LiAlP4O12 (Pbcn): calculated and measured properties

Density. Calculations give 2.53 g/cm³ with r²SCAN. Measurements give 2.541 g/cm³ (orthorhombic, single crystal, calculated from X-ray cell).